DFT results

According to r2SCAN, K6Si2O7 (P2_1/c) has a root-mean-square displacement of K along one axis at 298 K of 0.127 Å, a root-mean-square displacement of Si along one axis at 298 K of 0.087 Å and a root-mean-square displacement of O along one axis at 298 K of 0.131 Å. At the r2SCAN level, SrBi3CuS6 (Pmc2_1) shows a root-mean-square displacement of Sr along one axis at 298 K of 0.108 Å, a root-mean-square displacement of Bi along one axis at 298 K of 0.125 Å, a root-mean-square displacement of Cu along one axis at 298 K of 0.139 Å and a root-mean-square displacement of S along one axis at 298 K of 0.106 Å. According to r2SCAN, HfTi2Pd4Sb4 (I-42m) has a root-mean-square displacement of Hf along one axis at 298 K of 0.070 Å, a root-mean-square displacement of Ti along one axis at 298 K of 0.077 Å, a root-mean-square displacement of Pd along one axis at 298 K of 0.079 Å and a root-mean-square displacement of Sb along one axis at 298 K of 0.078 Å. According to r²SCAN+U, ε-Fe2O3 has a root-mean-square displacement of Fe along one axis at 298 K of 0.069 Å and a root-mean-square displacement of O along one axis at 298 K of 0.079 Å. According to r2SCAN, ScAl2CON (R-3m) has a root-mean-square displacement of Sc along one axis at 298 K of 0.068 Å, a root-mean-square displacement of Al along one axis at 298 K of 0.058 Å, a root-mean-square displacement of C along one axis at 298 K of 0.063 Å, a root-mean-square displacement of O along one axis at 298 K of 0.068 Å and a root-mean-square displacement of N along one axis at 298 K of 0.061 Å. At the r2SCAN level, Ca3Ga2Sn2SiO12 (I4_1/acd) shows a root-mean-square displacement of Ca along one axis at 298 K of 0.077 Å, a root-mean-square displacement of Ga along one axis at 298 K of 0.063 Å, a root-mean-square displacement of Sn along one axis at 298 K of 0.058 Å, a root-mean-square displacement of Si along one axis at 298 K of 0.059 Å and a root-mean-square displacement of O along one axis at 298 K of 0.075 Å. At the r²SCAN+rVV10 level, AgIn4AlTe8 (P-42m) shows a root-mean-square displacement of Ag along one axis at 298 K of 0.181 Å, a root-mean-square displacement of In along one axis at 298 K of 0.131 Å, a root-mean-square displacement of Al along one axis at 298 K of 0.127 Å and a root-mean-square displacement of Te along one axis at 298 K of 0.130 Å. At the r2SCAN level, Ir6Sn5B2 (P-62m) shows a root-mean-square displacement of Ir along one axis at 298 K of 0.064 Å, a root-mean-square displacement of Sn along one axis at 298 K of 0.070 Å and a root-mean-square displacement of B along one axis at 298 K of 0.073 Å.